DFT results

- C-type Y2O3, nearest-neighbor F_O–Zr_Y pair, charge +1, spin 1/2, on the Y site with 6 O at a mean 2.28 Å, about C1 symmetry, nucleus: F with 3 Y at 2.29 to 2.42 Å, part of the defect, 2.81 Å from the atom with the most spin: HSE06 hybrid DFT (remark: in a test radical the isotropic part was over 25% off the all-electron value) Fermi contact hyperfine constant for ¹⁹F 141 MHz, ¹⁹F dipolar hyperfine coupling T (A∥ = A_iso + 2T) 12.4 MHz
- cubic Mg1 O1 [Fm-3m], nearest-neighbor F_O–Ti_Mg pair, charge 0, spin 3/2, about Cs symmetry, nucleus: F with 3 Mg at 2.00 to 2.04 Å and 1 Ti at 2.28 Å, part of the defect, 2.28 Å from the atom with the most spin: HSE06 hybrid DFT (remark: in a test radical the isotropic part was over 25% off the all-electron value) Fermi contact hyperfine constant for ¹⁹F 207 MHz, ¹⁹F dipolar hyperfine coupling T (A∥ = A_iso + 2T) -12.6 MHz
- monoclinic ZrO2 [P2_1/c], nearest-neighbor F_O–Ga_Zr pair, charge +1, spin 1/2, on the O site with 3 Zr at a mean 2.09 Å, about C1 symmetry, nucleus: F with 2 Zr at 2.10 to 2.12 Å and 1 Ga at 2.40 Å, part of the defect, 2.78 Å from the atom with the most spin: r2SCAN on HSE06 geometries (remark: a lower, rearranged state exists; in a test radical the isotropic part was over 25% off the all-electron value) Fermi contact hyperfine constant for ¹⁹F -5.52 MHz, ¹⁹F dipolar hyperfine coupling T (A∥ = A_iso + 2T) 3.81 MHz
- monoclinic HfO2, nearest-neighbor F_O–Mg_Hf pair, charge 0, spin 1/2, on the O site with 3 Hf at a mean 2.08 Å, about C1 symmetry, nucleus: F with 1 Mg at 2.07 Å and 2 Hf at 2.14 to 2.23 Å, part of the defect, 2.72 Å from the atom with the most spin: PBEsol on HSE06 geometries (remark: this charge is never the stable one; in a test radical the isotropic part was over 25% off the all-electron value) Fermi contact hyperfine constant for ¹⁹F 1.75 MHz, ¹⁹F dipolar hyperfine coupling T (A∥ = A_iso + 2T) 6.88 MHz